DFT results

Formula  Symmetry  System  measured  Theory  Remark  Result
MgGeO3  P4mm  at the lattice parameters of MgTiO3  -  r2SCAN+D3(BJ)  doubtful  hole effective mass (harmonic mean over directions) 1.661 m0
C4H4O2  P21  -  -  LDA  doubtful  hole effective mass (harmonic mean over directions) 2.826 m0
BaTi2O5  Pnma  +1.6% uniaxial deformation along [010]  -  r2SCAN  -  hole effective mass (harmonic mean over directions) 3.227 m0; E_strain 1.723 meV/atom; σ (uniaxial, tension positive) 2.615 GPa
In2Al5As6P  R3m  -  -  SCAN+rVV10  -  hole effective mass (harmonic mean over directions) 0.277 m0
RbSbSeTe  R3m  on the lattice of KSbSeTe  -  r2SCAN  doubtful  hole effective mass (harmonic mean over directions) 0.608 m0
Nb9AsO25  P4/n  +3% uniaxial deformation along [110]  -  r2SCAN  -  hole effective mass (harmonic mean over directions) 3.282 m0; E_strain 7.799 meV/atom; σ (uniaxial, tension positive) 6.011 GPa
K2LaSbTe3S  Pm  -  -  r2SCAN+D3(BJ)+SOC  -  hole effective mass (harmonic mean over directions) 0.910 m0
Pb2Mg2SSe3  P4mm  +3% equibiaxial strain in (110)  -  PBEsol  -  hole effective mass (harmonic mean over directions) 0.244 m0; E_strain 15.64 meV/atom; mean in-plane stress σ_∥ (positive = tensile) 3.171 GPa
GaSc4N5  R-3m  -  -  r2SCAN  -  hole effective mass (harmonic mean over directions) 0.642 m0
Cd2HgZnS4  Pm  +3% equibiaxial strain in (001)  -  PBEsol  -  hole effective mass (harmonic mean over directions) 0.243 m0; E_strain 11.22 meV/atom; mean in-plane stress σ_∥ (positive = tensile) 2.660 GPa
RbKCl2F12  R-3  +2% equibiaxial strain in (11-20)  -  PBEsol  doubtful  hole effective mass (harmonic mean over directions) 5.330 m0
Y2SO6  I-42m  -  -  LDA  -  hole effective mass (harmonic mean over directions) 2.552 m0
MgCd2Zn2O5  P1  -2% equibiaxial strain in (001)  -  PBEsol  doubtful: it relaxed to a cell whose proportions differ from the given one's by over 8%  hole effective mass (harmonic mean over directions) 0.343 m0; E_strain 2.849 meV/atom; mean in-plane stress σ_∥ (positive = tensile) -1.725 GPa
NaPb4Ta3O12  Im-3m  at the lattice parameters of NaBa4Ta3O12  -  PBEsol  doubtful  hole effective mass (harmonic mean over directions) 0.625 m0
scheelite SrWO4  I41/a  -3% uniaxial deformation along [110]  -  PBEsol  doubtful  hole effective mass (harmonic mean over directions) 2.186 m0
TlH2N  P21/m  +1% biaxial strain in the (001) plane  -  rev-vdW-DF2  doubtful: a label or description may not fit the structure that was computed  hole effective mass (harmonic mean over directions) 0.825 m0; E_strain 0.022 meV/atom; mean in-plane stress σ_∥ (positive = tensile) 0.299 GPa
C2H9N5S7  P-1  -  -  rev-vdW-DF2  -  hole effective mass (harmonic mean over directions) 2.783 m0
SrS3  Aea2  -2.4% equibiaxial strain in (001)  -  LDA  -  hole effective mass (harmonic mean over directions) 0.593 m0; E_strain 6.298 meV/atom; mean in-plane stress σ_∥ (positive = tensile) -1.784 GPa
TlAgPtF6  P312  -  -  PBEsol  doubtful  hole effective mass (harmonic mean over directions) 3.767 m0
Al4GaAs5  I-4  -  -  LDA  -  hole effective mass (harmonic mean over directions) 0.207 m0
TiZr3S4Se4  P3m1  -  -  vdW-DF-cx  doubtful: the gap is so narrow that the bands may be inverted  hole effective mass (harmonic mean over directions) 0.257 m0
ZrTiPd2Si2  R3m  +1.6% biaxial strain in the (11-20) plane  -  PBEsol  -  hole effective mass (harmonic mean over directions) 0.738 m0; 50th-percentile optical transition energy 2.537 eV; E_strain 6.873 meV/atom; mean in-plane stress σ_∥ (positive = tensile) 3.940 GPa
Mg3As2  C2/m  -  -  mBJ  -  hole effective mass (harmonic mean over directions) 0.434 m0
In2NbVO8  P2  at the lattice parameters of In2TaNbO8  -  LAK  doubtful  hole effective mass (harmonic mean over directions) 1.481 m0
CuAlS2  P42/m  -  CuAlS2 (I-42d): hole mass 1.1 m_e (single crystal, heavy holes, topmost valence band V1, from exciton translation mass 1.0-1.3, exciton reflectivity analysis)  WC  doubtful: it relaxed to a cell whose proportions differ from the given one's by over 8%  hole effective mass (harmonic mean over directions) 0.882 m0; Voigt–Reuss–Hill shear modulus 8.39 GPa; Young's modulus E in the Hill approximation 22.17 GPa; elastic stiffness constant C11 30.58 GPa; elastic stiffness constant C12 17.66 GPa
BiGaWO6  P312  -  -  PBEsol  -  hole effective mass (harmonic mean over directions) 0.559 m0; Voigt–Reuss–Hill shear modulus 61.69 GPa; Young's modulus E in the Hill approximation 162.0 GPa; elastic stiffness constant C11 267.5 GPa; elastic stiffness constant C12 129.4 GPa; elastic stiffness constant C13 98.48 GPa
In3ScO6  R-3  +5.4% [11-20]/[0001] shear strain  -  TPSS  -  hole effective mass (harmonic mean over directions) 2.220 m0
C2H3AgClN  P21/m  under 3 GPa pressure  -  rev-vdW-DF2  doubtful  hole effective mass (harmonic mean over directions) 1.696 m0
AlB2N3  Cm  -  -  rev-vdW-DF2  doubtful  hole effective mass (harmonic mean over directions) 1.088 m0
InGa7Se5S3  P3m1  -  -  r2SCAN+D3(BJ)  -  hole effective mass (harmonic mean over directions) 0.400 m0
CaNiF5  Immm  -  -  r2SCAN  doubtful  hole effective mass (harmonic mean over directions) 1.290 m0
Mg4SSe2Te  Pmm2  under 2 GPa pressure  -  mBJ  doubtful  hole effective mass (harmonic mean over directions) 0.746 m0